Simulation summary

Q: What does HSE06 on r²SCAN+rVV10 geometries give for a free-standing ZrO2 slab (parent phase: tetragonal P42/nmc, orientation: (110), cation layers: 6) (indexed on a 3.6 × 3.6 × 5.2 Å cell, with 1 × (O replaced by 2 F) on each face per 26 Å² cell) (remark: this method missed its lab check; it may have no barrier to the lower form; only metastable; the k-mesh can miss a band edge)?
A: The ionization energy from the bulk VBM at the surface with the higher vacuum level is 9.32 eV and the IE from the bulk valence band edge (lower-E_vac face) is 9.26 eV.

Task: estimate the HSE06 on r²SCAN+rVV10 geometries result for an unsupported 6-cation-layer (011) slab cleaved from ferroelectric o-Hf0.5Zr0.5O2 (Pca21) (polar axis c, Hf and Zr in alternate planes, bare) (remark: this method missed its lab check; it may have no barrier to the lower form; only metastable; the k-mesh can miss a band edge).
Answer: ionization energy from the bulk VBM at the positive polar surface 7.24 eV and ionisation potential from the bulk valence band maximum at the negatively polarised face 7.99 eV

Q: What does HSE06 on r²SCAN+rVV10 geometries give for a free-standing (-101) slab of monoclinic (P21/c) HfO2 with 8 cation layers (at -3% biaxial strain, bare) (remark: this method missed its lab check; the k-mesh can miss a band edge)?
A: The ionization energy (IE) from the bulk VBM to the mean vacuum level of the two faces is 7.61 eV.